With PBEsol, we obtain for gadolinium-doped ZrO$_2$ in the polar Pca2_1 phase, Gd on 6.25% of cation sites with compensating V_O on 1.56% of O sites (stress-free, Zr$_{30}$Gd$_2$O$_{63}$ SQS supercell, one configuration) an average clamped static dielectric constant of 27.7, a low-frequency dielectric constant along [100], the long axis, at constant strain of 22.5, a low-frequency dielectric constant along [010], clamped cell of 28.8 and an ε$_{33}$^S (static, polar axis c) of 31.8.
Calculations on scandium-doped Hf$_{0.5}$Zr$_{0.5}$O$_2$ in the polar Pca2_1 phase, Sc on 6.25% of cation sites with compensating V_O on 1.56% of O sites ((001) film, +3% epitaxial strain, one Hf$_{15}$Zr$_{15}$Sc$_2$O$_{63}$ SQS supercell) with r2SCAN (remark: not checked against measurements) yield an average clamped static dielectric constant of 27.8, a low-frequency dielectric constant along the growth direction at constant strain of 29.1, an average high-frequency dielectric constant ε$_∞$ of 4.79, a low-frequency dielectric constant along [100], the long axis, at constant strain of 21.5, a low-frequency dielectric constant along [010], clamped cell of 32.8 and an ε$_{33}$^S (static, polar axis c) of 29.1.
With r2SCAN, we obtain for calcium-doped Hf$_{0.5}$Zr$_{0.5}$O$_2$ in the polar Pca2_1 phase, Ca on 6.25% of cation sites with compensating V_O on 3.12% of O sites ((001) film, +2% epitaxial strain, one Hf$_{15}$Zr$_{15}$Ca$_2$O$_{62}$ SQS supercell) (remark: not checked against measurements) an average clamped static dielectric constant of 25.9, a low-frequency dielectric constant along the growth direction at constant strain of 27.7, an average high-frequency dielectric constant ε$_∞$ of 4.72, a low-frequency dielectric constant along [100], the long axis, at constant strain of 21.7, a low-frequency dielectric constant along [010], clamped cell of 28.2 and an ε$_{33}$^S (static, polar axis c) of 27.7.
Calculations on t-phase Hf$_{0.5}$Zr$_{0.5}$O$_2$ (P42/nmc) with 6.25% Al (cation-site basis) and 1.56% compensating O vacancies (O-site basis) (epitaxially strained to the (111) plane of the polar phase at -3% biaxial strain, in its own lowest-energy orientation, single Hf$_{15}$Zr$_{15}$Al$_2$O$_{63}$ SQS) with LDA (remark: the same calculation in r2SCAN+rVV10 missed its lab check; the tetragonal cell is distorted, and is tetragonal only on average; functionals disagree widely) yield an average clamped static dielectric constant of 53.1, a zero-frequency out-of-plane permittivity, strain-clamped, with the fourfold axis roughly 55° from the film normal of 76.7, a smallest principal component of the clamped static dielectric tensor of 19.4, a second-largest principal static permittivity at constant strain of 36.9 and a largest principal static relative permittivity ε^S of 103.0.